First-principles data

α-cristobalite SiO2(101) with 4.9 single silanols per nm², reaction Ga-O-H* + SiH(NMe2)3 → Ga-O-SiH(NMe2)2* + HNMe2 (next cycle's ligand exchange; following O-H* + GaMe3 → O-GaMe2* + CH4 and then O-GaMe2* + H2O → O-GaMe(OH)* + CH4 and then O-GaMe(OH)* + H2O → O-Ga(OH)2* + CH4; the grafted Ga is bonded to one O and one OH of the surface), 1.63 nm² cell / RPBE//r2SCAN+rVV10 (remark: not checked against measurements; includes a rearrangement of the surface; the starting surface has a lower form) / E(pre-reaction complex) − E(surface) − E(gas-phase reactant) -0.08 eV